Simulation summary

Task: estimate the r²SCAN result for intermetallic RuCu3 (Pm-3m, #221).
Answer: ρ_calc 9.977 g cm⁻³, ⟨dNN⟩ 2.580 Å, cell parameter a 3.648 Å and ⟨d⟩ from the Ru site to its 12 NNs 2.580 Å

Task: estimate the PBEsol result for PbMoF6 (lead molybdenum fluoride) (R-3, #148).
Answer: ρ_calc 4.565 g cm⁻³ and ⟨dNN⟩ 2.016 Å

Q: What does r²SCAN give for Sc2Ga3N5 (Imm2)?
A: The ρ_calc is 4.887 g cm⁻³, the ⟨dNN⟩ is 1.980 Å, the cell parameter a is 3.282 Å, the b lattice parameter is 16.70 Å, the lattice constant c is 4.575 Å and the ⟨d⟩ from the Ga site to its 4 NNs is 1.969 Å.

Q: What does r²SCAN give for CaC4Se4 (I41/amd, #141)?
A: The ρ_calc is 2.720 g cm⁻³, the ⟨dNN⟩ is 1.742 Å, the cell parameter a is 9.344 Å, the lattice constant c is 11.30 Å and the first-shell ⟨d⟩ at the Se site is 1.844 Å.